DFT results

Task: estimate the EAM (force field) result for tantalum metal in #229.
Answer: energy per atom referenced to the P42/mnm structure -37.56 meV per atom

Q: What does DFT (r2SCAN) give for rock-salt ZnO in Fm-3m (remark: doubtful: it includes the strain energy of another functional's geometry)?
A: The energy per atom referenced to the P42/mnm structure is 81.70 meV per atom.

Q: What does DFT (r2SCAN) give for B1 beryllia (remark: doubtful: it includes the strain energy of another functional's geometry)?
A: The energy per atom referenced to the P42/mnm structure is 471.8 meV per atom.